When hcp Ni (under uniaxial strain of +1.6% in the [1-100] direction, other dimensions fixed) is calculated with LDA, the average DOS within approximately ±0.2 eV of the Fermi level is 2.025 states/eV per atom, the spin polarization near E_F is -83.36 %, the maximum site-projected spin moment is 0.681 Bohr magnetons, the E(ε) − E(0) is 3.394 meV/atom and the σ (uniaxial, tension positive) is 6.166 GPa. Experimentally, unstrained Ni (fcc, Fm-3m) has an ordered moment of 0.6 μB (for Ni, 0 K, neutron diffraction).
We ran PW91+U on Ag2CoSnO4 in C2/m (ferromagnetic) and found that its magnetic moment per atom is 0.38 μB/atom.
We ran GGA-PBEsol on ordered Al0.5Ga0.5N in P3m1 (remark: without LO-TO splitting) and found that its highest phonon wavenumber at q = 0 (without LO–TO splitting) is 699 cm-1.
When W3Ag in Cmmm (at 4.5 GPa) is calculated with r²SCAN, the atomic volume is 15.9 Å³ per atom.
When MgZn2O3 in Imm2 (under uniaxial strain of +1.2% in the [001] direction) is calculated with GGA-PBEsol, the longest O–X distance (X = first-shell neighbor) is 1.982 angstrom and the average lateral strain is -0.512 %.
When a freestanding sheet of ordered GaTe0.25Se0.25S0.5 is calculated with HSE06@PBE, the computed E_g is 2.15 eV.
When BaAlSiH in P3m1 is calculated with PET-OMat-S (machine-learned potential), the heat of formation is -0.43 eV per atom.
We ran TPSS on wurtzite MgS (relaxed from Cmc2_1) (remark: doubtful: it includes the strain energy of another functional's geometry) and found that its E − E_rocksalt is 66.99 meV/atom.